Computed values

Calculations on Pt1 Rh4(1 0 1) surface (I4/m) (9.7 Å thick) with LDA yield a DOS within ~0.2 eV of EF of 1.614 states/eV per atom.